The reaction Zr(NH2)3* + F* + NH3(g) → Zr(NH2)4* + HF(g) at a top Zr atom (originally bonded to 6 F; already out on the surface, 6.4 Å from its lattice site) on m-ZrO$_{2}$(-111) fluorinated to 18.0 F per nm² (rebuilt surface geometry, in-plane cell area 1.33 nm²) was studied in r2SCAN+rVV10 (remark: not checked against measurements; a state may be metastable; includes a rearrangement of the surface; the surface has many rebuilt forms, and lower ones may exist; the surface is metastable, as it has a lower form), where its reaction energy of the ligand's uptake equals 1.01 eV. The 13 O atoms (those within 4 Å of the defect) at an O vacancy (charge 0; the missing O was bonded to 3 Ga; nearest metals Ga at 1.4 Å, Ga at 1.8 Å, Ga at 2.2 Å, Ga at 3.4 Å and Ga at 3.4 Å) in amorphous In-Ga oxide (In:Ga = 1:5) was studied in r2SCAN meta-GGA (remark: not checked against measurements; a learned potential made the glass), where its mean initial-state O 1s binding-energy shift (relative to the same atoms without the defect) equals 0.09 eV. the reaction CH3CH(CH3)OH* → CH3C(CH3)OH* + H* on Ir(111) precovered with 1.9 hfac per nm² (1.61 nm² cell, hfac: hexafluoroacetylacetonate) was studied in harmonic transition-state theory on r2SCAN+rVV10//rev-vdW-DF2 (remark: the same calculation in rev-vdW-DF2 missed its lab check on clean surfaces' barriers; the barrier may be too low, as DFT didn't follow the whole path; may be too fast, as any rise to the separated fragments isn't counted), where its log10 of the forward rate constant in s⁻¹ (200 °C) equals 7.1, its log10 of the forward rate constant in s⁻¹ (300 °C) equals 8.3 and its log10 of the forward rate constant in s⁻¹ (400 °C) equals 9.1. Within DD-PBE0 on HSE06 geometries, Hf on Al's site next to O on N's site in wurtzite AlN in P63mc (charge +1, spin 1/2, about C1 symmetry, nucleus: N with 4 Al at 1.88 to 1.90 Å, 3.61 Å from the atom with the most spin) is found to have an isotropic ¹⁴N hyperfine coupling a of 25.3 MHz, an axial ¹⁴N hyperfine coupling b (A∥ = a + 2b) of 2.07 MHz and a net spin on the atom (in its Voronoi cell) of 0.057 electrons. Within ωB97M-V//r2SCAN+rVV10, the reaction O-H* + Zr(NMe2)4 → O-Zr(NMe2)3* + HNMe2 (first ligand exchange) on monoclinic ZrO$_{2}$(-111) with a hydroxylated surface: terminal OH 2.3 nm⁻², bridging OH 2.3 nm⁻², H$_{2}$O 2.3 nm⁻² (periodic surface cell, 1.33 nm²) (remark: r2SCAN+rVV10 missed its lab check on barriers; a barrierless path may exist; a lower path may exist; other bonds change too) is found to have an activation barrier (from the adsorbed state) of 0.03 eV, a transition-state energy (relative to the separated reactants) of -1.67 eV and a reverse barrier (from the adsorbed products) of 0.38 eV. A Zn atom (bonded to 5 O; to 4 O without the defect; 2.68 Å from the defect) at interstitial H (charge -1; as a hydroxyl; nearest metals Zn at 2.4 Å, Zn at 2.7 Å, Zn at 2.7 Å, In at 2.8 Å and In at 2.9 Å) in amorphous InZnO_x (In/Zn = 1/3) was studied in r2SCAN meta-GGA (remark: such values missed their lab check; a learned potential made the glass; it may ionize in a larger cell; metals trap two of the electrons, and in HSE06 such forms are almost never as stable as charge +1; includes a lasting rearrangement of the glass), where its quadrupole coupling C_Q of ⁶⁷Zn equals 20.7 MHz and its field-gradient asymmetry η equals 0.36. Within HSE06 hybrid DFT, Cl interstitial in amorphous Ga-Zn-O (Ga:Zn = 2:1) (where at net charge -1 it sits as a chloride ion forming 2.28 Å, 2.71 Å and 2.82 Å Cl–Zn bonds, electron chemical potential at the CBM, referred to (1/2)Cl$_{2}$) (remark: a learned potential made the glass; not checked against measurements; one site in one model) is found to have a formation energy (charge -1) of -1.34 eV. Interstitial F in VN in P-6m2 (most stable site, F next to 3 V and 6 N, F taken from HF with release of H2) was studied in RPBE on rescaled r2SCAN geometries (remark: not checked against measurements), where its solution energy (without zero-point energy) equals 5.19 eV and its solution energy (with zero-point energy from r2SCAN) equals 5.21 eV.